## low-density amorphous structure of InGaZnO₄ at 4.75 grams per cubic centimetre, Ga atom (bonded to 4 O; 3.49 Å from the defect) at an O vacancy holding one H (charge +1; as H on metal; the missing O was bonded to 2 In, 1 Ga and 1 Zn; nearest metals Ga at 2.0 Å, In at 2.0 Å, In at 2.5 Å, Zn at 2.8 Å and Zn at 3.5 Å)
HSE06 on r2SCAN geometries results
remark: such values missed their lab check; a learned potential made the glass
quadrupole coupling C_Q of ⁷¹Ga: -19.6 MHz